near-interfacial H_i defect in the a-Al2O3/single-layer MoS2 heterostructure, 1.0 Å deep in the amorphous Al2O3 measured from interface #1, number of bonds: 1 to O for charge +1 e, 1 to S for charge -1 e by HSE06+D3(BJ) (remark: one site in one model; shallow levels aren't counted) => lowest-energy charge state throughout the monolayer MoS2 gap 1 e
O vacancy in the near-interface region of amorphous SiO2 on a single MoS2 layer, layer: amorphous SiO2, distance from interface 1: 5.1 Å, bonded atoms: 2 Si by r2SCAN+rVV10 (remark: one site in one model; shallow levels aren't counted) => lowest-energy charge state throughout the monolayer MoS2 gap 0.00 e
O vacancy in the near-interface region of amorphous HfO2 on a single MoS2 layer, layer: amorphous HfO2, distance from interface 2: 1.6 Å, bonded atoms: 3 Hf by r2SCAN+rVV10 (remark: one site in one model; shallow levels aren't counted; the defect moves or rebonds away from this site; a lower structure may be missing) => lowest-energy charge state throughout the monolayer MoS2 gap 2 e